DFT results

| Compound | Space group | Case | Method | Remark | Result |
|---|---|---|---|---|---|
| trigonal Sr<sub>6</sub>Rh<sub>2</sub>Ag | #162 | (11-20) surface plane, 7.4 Å thick film | r2SCAN | doubtful | density of states within about 0.2 eV of the Fermi level 0.602 states/eV per atom |
| monoclinic BaIn<sub>3</sub>Bi<sub>2</sub> | #12 | (001) surface plane, 7.9 Å thick film | r2SCAN | doubtful | density of states within about 0.2 eV of the Fermi level 0.350 states/eV per atom |
| cubic CaPtP | #198 | (110) surface plane, 8.7 Å thick film | r2SCAN+SOC | - | density of states within about 0.2 eV of the Fermi level 0.318 states/eV per atom |
| orthorhombic CaYPt<sub>2</sub> | #38 | (110) surface plane, 10.0 Å thick film | HSE06 | - | density of states within about 0.2 eV of the Fermi level 0.397 states/eV per atom |
| Ta<sub>4</sub>Mo | - | (001) thin film, slab thickness ca. 8 Å, Miller indices {100} in the underlying cubic lattice, Nb substitution at the outermost Ta positions | LDA (VWN) | - | density of states within about 0.2 eV of the Fermi level 1.179 states/eV per atom |
| rhombohedral Sn<sub>2</sub>Te<sub>2</sub>Se | #166 | 2D slab, 1 monolayer | HSE06 | doubtful: the k-mesh, or the interpolation on it, may be too coarse | density of states within about 0.2 eV of the Fermi level 0.348 states/eV per atom |
| Fe2PdNi6 | C2/m | (001) surface, 7.1 Å film | r2SCAN | - | density of states within about 0.2 eV of the Fermi level 1.021 states/eV per atom; spin polarisation near the Fermi level -73.63 %; largest spin moment on one atom 3.122 μB |
| tetragonal NbSn<sub>2</sub> | #139 | (001) surface plane, 18.5 Å thick film | PBEsol | - | density of states within about 0.2 eV of the Fermi level 0.488 states/eV per atom |